We ran r2SCAN + Boltzmann transport with electron-phonon scattering on L12 scandium trialuminide (remark: this method missed its lab check on Hall coefficients for a constant mean free path) and found that its ordinary Hall effect (OHE) coefficient at 295 K (weak field, negative for electrons) is -2.01 ×10⁻¹⁰ m³/C and its μ$_{Hall}$ (T = 295 K, e-ph scattering only) is 33 cm²/(V s).

We ran r2SCAN+rVV10 on the reaction O-H* + Ru(C6H6)(chd) → O-Ru(chd)(C6H6·H)* (Ru(C6H6)(chd) = (benzene)(1,3-cyclohexadiene)ruthenium) on native oxide of tungsten, modeled as amorphous WO$_{3}$ with 4.1 OH per nm² (supercell area of 1.46 nm²) (remark: one patch of a glass that a learned potential made) and found that its H-C distance of the bond formed in the reaction, in the product geometry is 1.09 angstrom and its Ru-O distance of the bond formed in the reaction, in the product geometry is 2.17 angstrom.

We ran DFT-r2SCAN on an In atom (neighbours O at 2.07, 2.12, 2.14, 2.14 and 2.14 Å; nearest metal Ga at 3.29 Å; 4.64 Å from the defect) at an O vacancy (charge +1; the missing O was bonded to 3 Ga; nearest metals Ga at 1.6 Å, Ga at 1.8 Å, Ga at 2.4 Å, Ga at 3.6 Å and Ga at 3.7 Å) in amorphous In-Ga-Zn-O (In:Ga:Zn = 1:4:1) (remark: not checked against measurements; a learned potential made the glass; this method's Ga and In couplings were 30 to 70% too small in two measured radicals; the isotropic part lacks core polarization; this form is never the stable one in HSE06) and found that its A$_{iso}$(¹¹⁵In) is 68.2 MHz, its smallest-magnitude eigenvalue of the In-115 hyperfine matrix is 65.0 MHz, its middle eigenvalue of the In-115 hyperfine matrix (ordered by magnitude) is 65.7 MHz and its largest-magnitude principal value of the ¹¹⁵In hyperfine tensor is 73.8 MHz.

We ran transition-state theory on ωB97M-V//r2SCAN+rVV10 on the reaction [C2H3O2]* + Ru(dmbd)(CO)3 → [C2H3O2]Ru(dmbd)(CO)2* + CO (Ru(dmbd)(CO)3 = tricarbonyl(2,3-dimethylbutadiene)ruthenium) at a full inhibitor layer of acetic acid (bound by AcOH + NH2* → C2H3O2* + NH3; 4.3 per nm²), less one molecule per cell, on NH$_{2}$/NH-terminated amorphous Si$_{3}$N$_{4}$ (4.3 NH$_{2}$/nm², 4.3 NH/nm²) (1.16 nm² supercell, gas pressure 10 Pa) (remark: not checked against measurements; an unconfirmed saddle; its edge-sharing tetrahedra may be unusually reactive; one patch of a glass that a learned potential made; the slab has a lower form; with estimated vibrations) and found that its log10(net TOF / s⁻¹) at 150 °C, without competing reactions is -14.6, its log10(net TOF / s⁻¹) at 250 °C, without competing reactions is -12.4 and its log10(net TOF / s⁻¹) at 350 °C, without competing reactions is -10.9.

When the Mg interstitial ($\mathrm{Mg_{i}}$) in 4H-carborundum (P6$_{3}$mc) (4H phase, 1 × 10^20 cm^-3 of defects with charge +2, ignoring phonon scattering by free carriers) is calculated with r2SCAN + T-matrix and Boltzmann transport (remark: this method missed its lab check on dopants that give free carriers; the defect's scattering is probably a little low), the κ$_{lat}$ perpendicular to c at 300 K is 284 W/(m K) and the κ$_{ph}$(300 K) along c is 245 W/(m K).

We ran DFT-HSE06 on a F–H defect pair ($\mathrm{F_{O}}$–$\mathrm{H_{i}}$) in monoclinic hafnium(IV) oxide (P2$_{1}$/c) (lowest-energy configuration for each charge state) (remark: not checked against measurements) and found that its relaxation volume in charge state -2 with the Fermi level at the valence band maximum is 5.4 Å³, its defect relaxation volume in charge state -2 at E$_{F}$ = E$_{CBM}$ is 5.3 Å³, its change in formation energy per unit tensile biaxial strain in the (001) plane for charge state -2 with the Fermi level at the valence band maximum is -217 meV/% and its strain derivative of the defect formation energy under uniaxial tension along [100], charge state -2, Fermi level at the VBM is -126 meV/%.

When the SiH$_{2}$(GeH$_{3}$)-H + CH3CO3H reaction in water (Si-H bond oxidation, SiGe cluster model) (explicit solvation by 3 extra waters, 1 molar etchant, oxidation in more than one elementary step) is calculated with PBE0-D3(BJ)/SMD//B3LYP-D4 (remark: this method missed its lab check; the change with temperature is unreliable), the per-bond log10 TST rate (rate in s⁻¹) for 1 M etchant at T = 80 °C is -5.6.

We ran LAK on r2SCAN geometries on an O atom (neighbours Ga at 1.79 Å (which has 3 O), In at 2.08 Å (6 O), In at 2.15 Å (5 O); 2.95 Å from the defect) at an O vacancy (charge +1; the missing O was bonded to 1 In and 2 Ga; nearest metals In at 1.5 Å, Ga at 1.8 Å, Ga at 3.5 Å, Ga at 3.5 Å and In at 3.5 Å) in amorphous In-Ga oxide (In:Ga = 1:1) (remark: a learned potential made the glass; this form is never the stable one in HSE06) and found that its s-orbital spin population in the atom's PAW sphere is 0.003 electrons and its p-orbital spin population in the atom's PAW sphere is 0.058 electrons.

When a free-standing wurtzite (P6_3mc) GaN(0001) slab with 3 cation layers (2×2 cell, with 1 × (N³⁻ added on the positive face and N³⁻ taken off on the negative face) per 35 Å² cell) is calculated with r2SCAN+rVV10 (remark: not checked against measurements), the mean bond distance from N to its 3 nearest-neighbor cations at the surface the polarization points away from is 1.86 angstrom and the mean QTAIM charge of N coordinated by 3 cations at the negative-polarization surface is -1.49 e.

We ran TASK on an O vacancy near the interface of monoclinic HfO$_{2}$ with its (001) face on amorphous SiO$_{2}$ (depth 2.6 Å into m-HfO$_{2}$ measured from interface 2, 4 Hf neighbours) (remark: one site in one model; the same calculation in HSE06 missed its lab check) and found that its effective correlation energy U for defect charge q = +1 is 0.12 eV.

We ran PBEsol + Boltzmann transport with a constant mean free path on the La-Ni-In compound La$_{2}$Ni$_{2}$In (Pbam) (geometry optimized at the r²SCAN level, axis convention c < a < b) (remark: not checked against measurements) and found that its transverse orbital magnetoresistance Δρ/ρ at Bλ = 100 T nm (averaged over three axes) is 4.2 %, its transverse orbital magnetoresistance Δρ/ρ at Bλ = 1000 T nm (averaged over three axes) is 76 %, its longitudinal orbital MR ratio [ρ(B) − ρ(0)]/ρ(0) at Bℓ = 100 T nm, three-axis mean is 1.6 % and its longitudinal orbital MR ratio [ρ(B) − ρ(0)]/ρ(0) at Bℓ = 1000 T nm, three-axis mean is 26 %.

When the Cr interstitial ($\mathrm{Cr_{i}}$) in B20 ruthenium monosilicide is calculated with r2SCAN with HSE06 band edges (remark: an unsure finite-size correction; a lower state may be missing; spin-orbit coupling matters here, and is left out; less sure for a partly filled d or f shell; this method missed its lab check), the (+3/+2) thermodynamic transition level above the valence band edge is 0.37 eV and the (+3/+2) thermodynamic transition level below the conduction band edge is 0.37 eV.

When the gas-phase dissociative electron attachment e⁻ + Zr(NMe2)4 → Zr(NMe2)3 + NMe2⁻ is calculated with ωB97M-V//ωB97X-D3(BJ) (remark: not checked against measurements), the reaction threshold energy from thermochemistry at 0 K is 3.32 eV.

When the aqueous equilibrium [CrOF4(OH)]⁻ + HF ⇌ [CrOF5]⁻ + H2O is calculated with ωB97M-V/SMD//B3LYP-D4 with 12 explicit outer waters plus a DLPNO-CCSD(T) correction found without them (remark: not checked against measurements, and ωB97M-V/SMD's mean absolute error on binding constants is 1.8 log units; a large T1 diagnostic; a relaxation didn't converge; a species often fell apart among outer waters), the log K$_{eq}$ at 25 °C is -9.5.

We ran DFT-HSE06 on wurtzite GaN doped with 66.7% Sc on the cation sites (0 GPa, Sc$_{32}$Ga$_{16}$N$_{48}$ quasirandom supercell, single configuration) (remark: not checked against measurements) and found that its clamped static relative permittivity perpendicular to the c axis is 11.54 and its clamped static relative permittivity along the c axis is 35.68.

We ran B3LYP-D4/C-PCM with no outer waters on [Ni(NH$_{2}$OH)$_{2}$(H$_{2}$O)$_{4}$]²⁺ in aqueous solution (octahedral, triplet, ligand bound by 2 amine N, protonated at O on N ×2; ligand, in any protonation state: hydroxylamine) and found that its harmonic frequency of the highest-energy normal mode is 3825 1/cm.